{"compound": "Ga2AlCrS6", "space_group": "C2/c", "system": "T/K = 300", "method": "r²SCAN", "lattice thermal conductivity κL [W/m-K]": 6.3, "κL (isotopically pure) [W/m-K]": 6.4, "lattice contribution to the thermal conductivity with 100 nm grains [W/m-K]": 2.9, "lattice contribution to the thermal diffusivity [mm²/s]": 3.3, "CV/V [MJ/(m³ K)]": 1.92, "heat-capacity-weighted anharmonic phonon linewidth as a percentage of frequency": 1.9}
{"compound": "Ni2PtS6", "space_group": "C2/m", "system": "T/K = 300", "method": "r2SCAN+rVV10", "lattice thermal conductivity κL [W/m-K]": 50, "κL (isotopically pure) [W/m-K]": 52, "lattice contribution to the thermal conductivity with 100 nm grains [W/m-K]": 20, "lattice contribution to the thermal diffusivity [mm²/s]": 25, "CV/V [MJ/(m³ K)]": 2.00, "heat-capacity-weighted anharmonic phonon linewidth as a percentage of frequency": 0.27}
{"compound": "tetraindium triselenide", "space_group": "Pnnm", "system": "T/K = 300", "method": "r2SCAN+rVV10", "lattice thermal conductivity κL [W/m-K]": 0.81, "κL (isotopically pure) [W/m-K]": 0.81, "lattice contribution to the thermal conductivity with 100 nm grains [W/m-K]": 0.61, "lattice contribution to the thermal diffusivity [mm²/s]": 0.56, "CV/V [MJ/(m³ K)]": 1.45, "heat-capacity-weighted anharmonic phonon linewidth as a percentage of frequency": 3.6, "observed": "thermal conductivity 1 W/(m K) (polycrystal, 298 K, spark plasma sintered, micron-sized grains)"}
{"compound": "olivine-type calcium orthogermanate", "system": "T/K = 600", "method": "r²SCAN", "lattice thermal conductivity κL [W/m-K]": 3.6, "κL (isotopically pure) [W/m-K]": 3.6, "lattice contribution to the thermal conductivity with 100 nm grains [W/m-K]": 2.8, "lattice contribution to the thermal diffusivity [mm²/s]": 1.3, "CV/V [MJ/(m³ K)]": 2.66, "heat-capacity-weighted anharmonic phonon linewidth as a percentage of frequency": 3.5}
{"compound": "Ni2Si(P2O7)2", "space_group": "C2/c", "system": "at 600 K", "method": "r2SCAN+U", "lattice thermal conductivity κL [W/m-K]": 1.9, "κL (isotopically pure) [W/m-K]": 1.9, "lattice contribution to the thermal conductivity with 100 nm grains [W/m-K]": 1.8, "lattice contribution to the thermal diffusivity [mm²/s]": 0.66, "CV/V [MJ/(m³ K)]": 2.97, "heat-capacity-weighted anharmonic phonon linewidth as a percentage of frequency": 4.3}
{"compound": "CoCrWO6", "space_group": "P42nm", "system": "T/K = 600", "method": "r2SCAN+U", "lattice thermal conductivity κL [W/m-K]": 10, "κL (isotopically pure) [W/m-K]": 10, "lattice contribution to the thermal conductivity with 100 nm grains [W/m-K]": 6.6, "lattice contribution to the thermal diffusivity [mm²/s]": 2.8, "CV/V [MJ/(m³ K)]": 3.74, "heat-capacity-weighted anharmonic phonon linewidth as a percentage of frequency": 2.1}
{"compound": "CaMg2F6", "space_group": "C2/m", "system": "T/K = 600", "method": "r²SCAN", "κL,a [W/m-K]": 2.4, "lattice contribution to the b-axis thermal conductivity [W/m-K]": 3.5, "lattice thermal conductivity along the c axis [W/m-K]": 2.4}
{"compound": "CdSiAsP", "space_group": "Cc", "system": "T/K = 600", "method": "r²SCAN", "lattice thermal conductivity κL [W/m-K]": 4.4, "κL (isotopically pure) [W/m-K]": 4.4, "lattice contribution to the thermal conductivity with 100 nm grains [W/m-K]": 1.9, "lattice contribution to the thermal diffusivity [mm²/s]": 2.5, "CV/V [MJ/(m³ K)]": 1.78, "heat-capacity-weighted anharmonic phonon linewidth as a percentage of frequency": 2.1}
{"compound": "Na2PdO3", "space_group": "C2/m", "system": "at 300 K", "method": "r²SCAN", "lattice thermal conductivity κL [W/m-K]": 11, "κL (isotopically pure) [W/m-K]": 11, "lattice contribution to the thermal conductivity with 100 nm grains [W/m-K]": 8.0, "lattice contribution to the thermal diffusivity [mm²/s]": 3.8, "CV/V [MJ/(m³ K)]": 2.97, "heat-capacity-weighted anharmonic phonon linewidth as a percentage of frequency": 1.0}
{"compound": "Y3BiO3", "space_group": "C2/m", "system": "T/K = 300", "method": "r²SCAN", "lattice thermal conductivity κL [W/m-K]": 2.0, "κL (isotopically pure) [W/m-K]": 2.0, "lattice contribution to the thermal conductivity with 100 nm grains [W/m-K]": 1.5, "lattice contribution to the thermal diffusivity [mm²/s]": 1.1, "CV/V [MJ/(m³ K)]": 1.91, "heat-capacity-weighted anharmonic phonon linewidth as a percentage of frequency": 4.2}
{"compound": "MgNiO2", "space_group": "I41/amd", "system": "T/K = 600", "method": "r2SCAN+U", "κL,a [W/m-K]": 16, "lattice contribution to the b-axis thermal conductivity [W/m-K]": 16, "lattice thermal conductivity along the c axis [W/m-K]": 16}
{"compound": "sulvanite-type copper niobium sulfide", "system": "T/K = 600", "method": "r²SCAN", "lattice thermal conductivity κL [W/m-K]": 2.0, "κL (isotopically pure) [W/m-K]": 2.0, "lattice contribution to the thermal conductivity with 100 nm grains [W/m-K]": 1.4, "lattice contribution to the thermal diffusivity [mm²/s]": 1.0, "CV/V [MJ/(m³ K)]": 1.95, "heat-capacity-weighted anharmonic phonon linewidth as a percentage of frequency": 5.8}
{"compound": "BaMgPF", "space_group": "P4/nmm", "system": "T/K = 300", "method": "r²SCAN", "lattice thermal conductivity κL [W/m-K]": 5.8, "κL (isotopically pure) [W/m-K]": 5.9, "lattice contribution to the thermal conductivity with 100 nm grains [W/m-K]": 3.8, "lattice contribution to the thermal diffusivity [mm²/s]": 3.4, "CV/V [MJ/(m³ K)]": 1.71, "heat-capacity-weighted anharmonic phonon linewidth as a percentage of frequency": 1.4}
{"compound": "BaMn2O(PO4)2", "space_group": "C2", "system": "T/K = 600", "method": "r2SCAN+U", "lattice thermal conductivity κL [W/m-K]": 1.5, "κL (isotopically pure) [W/m-K]": 1.5, "lattice contribution to the thermal conductivity with 100 nm grains [W/m-K]": 1.4, "lattice contribution to the thermal diffusivity [mm²/s]": 0.54, "CV/V [MJ/(m³ K)]": 2.73, "heat-capacity-weighted anharmonic phonon linewidth as a percentage of frequency": 5.0}
{"compound": "MnV2TeO7", "space_group": "P-1", "system": "T/K = 600", "method": "r2SCAN+U", "lattice thermal conductivity κL [W/m-K]": 2.6, "κL (isotopically pure) [W/m-K]": 2.6, "lattice contribution to the thermal conductivity with 100 nm grains [W/m-K]": 2.0, "lattice contribution to the thermal diffusivity [mm²/s]": 0.88, "CV/V [MJ/(m³ K)]": 2.90, "heat-capacity-weighted anharmonic phonon linewidth as a percentage of frequency": 4.1}
{"compound": "CsPt2Se3", "space_group": "R-3m", "system": "T/K = 300", "method": "r2SCAN+rVV10", "κL,a [W/m-K]": 3.4, "lattice contribution to the b-axis thermal conductivity [W/m-K]": 3.4, "lattice thermal conductivity along the c axis [W/m-K]": 0.62}